AsCaCdCl (R-3m, rhombohedral); SCAN+rVV10; cell volume per atom: 24.5 Å³/atom
S4TaW2 (C2/m, monoclinic); PET-OMat-S (machine-learned potential); bulk modulus B_0: 130 GPa
Cu2Sc3Zr (P4/mmm, tetragonal), +1.2% biaxial strain in the (001) plane; HSE; theoretical bandgap: 0.00 eV
FLaSe (R-3m, rhombohedral); WC; effective mass of electrons: 0.91 m0
Mo2S8TaW (P3m1, trigonal), +0.5% biaxial strain in the (0001) plane; r2SCAN+D3(BJ); lowest zone-center optical phonon frequency (negative if imaginary): 18.05 cm^-1
CuGe2PdSc (I-4m2, tetragonal), -2.4% biaxial strain in the (001) plane; r²SCAN; lowest zone-center optical phonon frequency (negative if imaginary): 96.94 cm^-1
Pb2Zn2SSe3 (R3m); evGW@r2SCAN; theoretical direct gap E_g,dir: 1.784 eV
SiN2 (Pa-3), +1% uniaxial strain along [110]; r²SCAN; static k value: 10.8
HfN4WZr2 (Pmm2, orthorhombic); HSE; density of electronic states g(E) within roughly 0.2 eV on either side of the Fermi level: 0.273 states/eV per atom
Cd2P4SiSn (I-4, tetragonal), -2.4% biaxial strain in the (110) plane; r²SCAN; static k value: 12.6
CNNbZr (R3m, rhombohedral); PBEsol+DMFT; largest paramagnetic-state d-shell local moment at long times: 0.046 μB; largest instantaneous d-electron local moment: 1.642 μB; m*/m_band: 1.060
Cd2PbSe3 (Imm2, orthorhombic); HSE; theoretical bandgap: 2.27 eV
Cd3Mg (Pm-3m, cubic); HSE; theoretical bandgap: 0.00 eV; vs measured: Cd3Mg (DO_19, P63/mmc): band gap = 0 eV (a metal, no gap)
GaAl2As3 (C222); HSE (remark: doubtful); effective mass of electrons: 0.33 m0
Ag2Al5Cu2In3 (Fmm2, orthorhombic); PET-OMat-S (machine-learned potential); bulk modulus B_0: 65 GPa
In3LaPt (I4mm, tetragonal); GGA-PBEsol (remark: without LO-TO splitting); highest Γ-point phonon frequency: 193 cm^-1